NbMnRuGa (F-43m)
functional: DFT (PBEsol)
formation enthalpy: -0.31 eV/atom

VMoSi (Pnma)
functional: DFT (PBEsol)
near-Fermi-level density of states (DOS, window half-width ≈ 0.4 eV): 0.804 states/eV per atom

Al5PSb4 (R3m, #160), +1% biaxial strain in the (0001) plane
functional: PET-MAD-S 1.6+D3(BJ) (machine-learned potential)
ΔE vs. the undeformed cell: 2.099 meV atom⁻¹
average in-plane stress (tensile positive): 1.193 GPa

Ge4MnTe5 (I4, #79)
functional: DFT (r2SCAN)
remark: not the ground state
formation enthalpy: -0.11 eV/atom